DFT results

crystal & space group & system & functional & remark & result \\
\hline
ClF$_3$ adsorbate on a bare m-ZrO$_2$($\bar{1}$11) slab & - & coverage 0.75 per nm², reacted: split into FCl (on O and Zr) and 2 × F (on Zr), 2 Cl-F bonds opened & r²SCAN+rVV10 & not checked against measurements; other products may be lower & reactive adsorption energy from the gas (negative if exothermic) -4.23 eV \\
HZO & Pc, #7 & Ti atom occupying a Hf lattice site, polar orthorhombic phase, Hf and Zr in alternate (001) planes, charge -1, spin 1/2, about C1 symmetry, nucleus: Ti with 7 O at 2.03 to 2.42 Å, part of the defect and with the most spin & r²SCAN on HSE06 geometries & transition-metal guests' couplings missed their lab check; the orbital term is left out, and may be large; in a test radical the isotropic part was over 25% off the all-electron value & dipolar hyperfine constant T for ⁴⁷Ti (A∥ = a$_{iso}$ + 2T) 16.5 MHz \\
aqueous cleavage of the Ti-N bond of Ti(NH2)3-NHTi(NH2)3 (a cluster model of a nitrogen-rich nitride of Ti) by HF2⁻ & - & extra explicit waters: 3, etchant: 1 M, path: new group binds to the metal first & ωB97M-V/SMD//B3LYP-D4 & this method missed its lab check; includes the metal's uptake of water; the metal may hold too few waters; forms with a further bridge, which can be much lower, were left out & E$_{el}$(reactant complex) − E$_{el}$(separated reactants) -470.9 kJ/mol; electronic energy of the Ti–F bond-forming first transition state with respect to the separated reactants -446.9 kJ/mol; electronic energy of the intermediate (bond intact, new non-water ligand on the metal) relative to separated reactants -487.8 kJ/mol; E$_{el}$(TS2, Ti–N cleavage) − E$_{el}$(separated reactants) -451.5 kJ/mol; electronic energy of the exit-channel complex relative to the separated-reactant asymptote -513.3 kJ/mol \\
F$_2$ on fluorinated monoclinic HfO$_2$(001) with F_br at 7.6 nm⁻² & - & coverage 0.95 per nm², reacted: split into 2 × F (on Hf), 1 F-F bond opened & rev-vdW-DF2//r²SCAN+rVV10 & not checked against measurements; one of several forms of this termination; the surface is metastable, as it has a lower form; other products may be lower & reactive adsorption energy from the gas (negative if exothermic) -3.13 eV \\
unpassivated MgO(100) surface & - & reaction MgCl2(PMe3)2* + 2 H* (on O) → Mg vacancy holding 2 H + MgCl2(PMe3)2(g) at a top Mg atom (originally bonded to 5 O), A = 1.41 nm² per surface cell & rev-vdW-DF2//r²SCAN+rVV10 & not checked against measurements; a state may be metastable & energy to desorb the etch product 2.29 eV \\
bare amorphous InGaZnO4 & - & N atom (bonded to 2 C and Si, and to Ga of the surface; one of 2 alike) of intact adsorbed SiH(NMe2)3, coverage 0.86 per nm² & r²SCAN on r²SCAN+rVV10 geometries & one small patch, and a learned potential made the glass; at best metastable, as a reacted form is lower; a bond of the surface opens & ground-state Bader charge of N -1.40 e; Bader charge on N in the core-hole state, including the charge of the hole -1.27 e; number of electrons gained by the adsorbate on core-hole formation from Bader analysis, which overestimates the charge transfer 0.25; spread of initial-state N 1s binding-energy shifts over like sites (maximum minus minimum) 0.16 eV \\
hydroxylated (010) face of beta-Ga$_2$O$_3$ bearing 5.8 terminal and 5.8 bridging OH groups per square nanometer & - & surface Ga atom (bonded to 5 O; 1.9 Å below the surface's top heavy atom; one of 4 alike) & r²SCAN on r²SCAN+rVV10 geometries & - & ground-state Bader charge of Ga 1.95 e; Bader charge on Ga in the core-hole state, including the charge of the hole 2.35 e; spread of initial-state Ga 2p3/2 binding-energy shifts over like sites (maximum minus minimum) 0.26 eV \\
Ga dangling bond backed by two As atoms and one O atom near the Al$_2$O$_3$ interface with the cation-terminated (001) face of In$_{0.5}$Ga$_{0.5}$As & - & 0.5 Å into the In0.5Ga0.5As from interface 2, the lower cation-terminated (001) face of In0.5Ga0.5As against Al2O3, total charge 0, reaction: Ga-H + H2O → Ga-OH + H2 & hybrid DFT (HSE06) & one path at one site in one model; an end point may not be fully relaxed; the path dips below its end; the products have a lower arrangement; not checked against measurements & ΔE of the final state (reference: passivated site alone at q = 0 and free H$_2$O) 0.15 eV \\
AlSc & Pm$\bar{3}$m, #221 & O at an interstitial site, at 1 bar O$_2$, assuming no compound formation & PBEsol on rescaled r²SCAN geometries & not checked against measurements; beyond the dilute limit, so only a formal value & log10 of the oxygen solubility (atoms per host atom) at 100 °C 59.6; log10 of the oxygen solubility (atoms per host atom) at 400 °C 31.1; log10 of the oxygen solubility (atoms per host atom) at 800 °C 18.0 \\
aqueous oxidation of the Si-Si bond of Si(OH)3-SiH3 (a cluster model of silicon) by peracetic acid with HF & - & stepwise oxidation by 1 molar preassociated etchant with 3 added explicit waters & B3LYP-D4/C-PCM & this method missed its lab check & free energy rise between the two structures that determine the ωB97M-V barrier (25 °C) 66.7 kJ/mol \\
the aqueous oxidation of the Si-Si bond of Si(SiH3)(SnH3)(OH)-SiH3 (a cluster model of SiGeSn) by H2O2 & - & 3 further explicit waters, etchant at 1 mol/L, one-step oxidation & ωB97M-V/SMD//B3LYP-D4 & this method missed its lab check & G(reactant complex) − G(separated reactants) at 25 °C 22.2 kJ/mol; Gibbs free energy of the product complex relative to the separated reactants at 25 °C -498.3 kJ/mol \\
bixbyite indium oxide & - & Ge atom occupying an In lattice site, In site with S$_6$ symmetry, charge state +1, free-carrier scattering neglected, defect concentration 1 × 10²⁰ cm⁻³ & PBEsol (partly with r²SCAN force constants) + T-matrix and Boltzmann transport & the same calculation in r2SCAN missed its lab check on dopants that give free carriers; the defect's scattering is probably a little low & average phonon-defect scattering rate at 0.5 THz due to force-constant changes only 0.0060 ns⁻¹; average phonon-defect scattering rate at 1 THz due to force-constant changes only 0.082 ns⁻¹; average phonon-defect scattering rate at 1.5 THz due to force-constant changes only 0.40 ns⁻¹; average phonon-defect scattering rate at 2 THz due to force-constant changes only 1.5 ns⁻¹; average phonon-defect scattering rate at 3 THz due to force-constant changes only 16 ns⁻¹; average phonon-defect scattering rate at 4 THz due to force-constant changes only 27 ns⁻¹ \\